{"compound": "HfPt2SSe5", "system": "nanosheet, uniaxially strained by +2% along a shortest lattice vector, transverse dimensions unchanged", "method": "HSE06@PBE", "computed minimum direct energy gap [eV]": 1.859}
{"compound": "Si2CO6", "space_group": "C2", "method": "HSEsol", "computed minimum direct energy gap [eV]": 8.305}